DFT results

Task: estimate the OFR2 result for As2Ru2Sc (space group #139) (constrained to the ScRu2P2 lattice).
Answer: mean density of states in a window of roughly ±0.2 eV centred on EF 0.392 states/eV per atom

Task: estimate the r2SCANh result for LaGaO3 (space group Pm-3m).
Answer: strong-absorption onset (α = 10 μm⁻¹) 5.433 eV, reflectance R at λ = 589 nm 13.00 %, RI at 589 nm 2.128, k (589 nm) 0.000, RI at 193 nm 2.709 and k (193 nm) 0.932

Q: What does DFT-r2SCAN give for Al2C2FeV3 (space group #156)?
A: The mean density of states in a window of roughly ±0.2 eV centred on EF is 0.435 states/eV per atom, the spin polarisation near the Fermi level is -25.76 % and the largest on-site spin moment is 1.912 μB.

Task: estimate the DFT-HSE06 result for Cu3In2Sn3 (space group #166) (remark: doubtful: it relaxed to a cell whose proportions differ from the given one's by over 8%).
Answer: E_form 0.2 eV/atom

Q: What does PET-MAD-S 1.6 (machine-learned potential) give for BaAgPb6 (space group P4/mmm)?
A: The frequency of the lowest Γ-point optical mode (negative values denote imaginary frequencies) is 22.01 cm⁻¹.

Q: What does LAK give for AgInSe2 (silver indium diselenide) (space group #84)?
A: The CBM effective mass is 0.42 m0.

Task: estimate the DFT-r2SCAN result for HfNb3In2 (space group P1).
Answer: average volume per atom 20 Å³/atom

Task: estimate the WC result for Li2SeTeTl2 (space group #99) (remark: doubtful: it includes the strain energy of another functional's geometry).
Answer: E_form -0.7 eV/atom